Computed values

tungsten chromium platinum phosphide (WCr2PtP) [P4/mmm] by r²SCAN -> formation energy from the elements 0.5 eV/atom
Sr-Au-In compound SrAuIn [Pnma] by r²SCAN -> DOS near EF (about ±0.4 eV) 0.464 states/eV per atom